Calculated properties

Within LAK on r²SCAN geometries, an O atom (bonded to 3 In at 2.04 to 2.11 Å) (the lower in coupling of 2 such) in In$_{2}$O$_{3}$ in the amorphous phase (quenched sample no. 5, free of defects) (remark: such values missed their lab check; a learned potential made the glass) is found to have a quadrupole coupling C_Q of ¹⁷O of 4.46 MHz.
$\mathrm{B_{P}}$ in Al1 Ga3 P4 (P$\bar{4}$3m) (alloy with an ordered atomic arrangement) was studied in DD-RSH-CAM, where its distance from the B atom to its nearest neighbour, Ga (charge 0) equals 2.13 Å, its displacement of the B atom from the lattice site (charge 0) equals 0.08 Å, its distance from the B atom to its nearest neighbour, Ga (charge -1) equals 2.09 Å, its displacement of the B atom from the lattice site (charge -1) equals 0.09 Å, its distance from the B atom to its nearest neighbour, Ga (charge -2) equals 2.07 Å and its displacement of the B atom from the lattice site (charge -2) equals 0.02 Å.
Within LC-ωPBE-D3(BJ)/SMD//B3LYP-D4, the cleavage of the In–O bond by aqueous F⁻ in the InCl$_{2}$(H$_{2}$O)-OIn(OH)$_{2}$(H$_{2}$O) cluster model of In$_{2}$O$_{3}$ (1 M etchant, 3 extra explicit solvent waters, competing path to the lowest found, bond from metal to incoming group forms first) (remark: this method missed its lab check; the metal has fewer neighbors than in many solids, so may react far more easily than its film; the metal may hold too few waters; ωB97M-V's barriers on metals are below measured ones; forms with a further bridge, which can be much lower, were left out) is found to have a Gibbs energy barrier at 25 °C (largest rise from the reactants or any minimum reached first) of 52.2 kJ/mol.
an unsupported 6-cation-layer (100) slab cleaved from ferroelectric o-HfO$_{2}$ (Pca21) (polar axis along c, 1 × 2 lateral supercell, bare slab, 1 Zr_Hf substitutionals per 51 Å² cell, dopants in the second cation layer) was studied in r²SCAN on r²SCAN+rVV10 geometries (remark: not checked against measurements), where its solution energy (taking up monoclinic ZrO2 and giving off monoclinic HfO2) equals -0.036 eV per Zr and its change on doping in the vacuum-level step (face near the dopants minus far face) equals -0.04 eV.